Computed values

Compound & Symmetry & Method & Remark & Result \\
\hline
sodium silver bromide (NaAg$_4$Br$_5$) & I4/mmm & EV93 & - & average ε$_∞$ 4.549; mean long-wavelength refractive index 2.133; optical birefringence (extraordinary minus ordinary) -0.026 \\
Ba$_3$SrAsSbBr$_2$ & Pm & GGA-PBEsol & doubtful & average ε$_∞$ 6.808; mean long-wavelength refractive index 2.609 \\